## TiSnO4 (space group P-4m2)
MACE-MPA-0 (machine-learned potential) results
average volume per atom: 11.2 A^3/atom